First-principles data

formula, symmetry, case, functional, surface energy [J/m²]
Sr3Rh8B6, Fmmm, (013) surface, r2SCAN, 1.63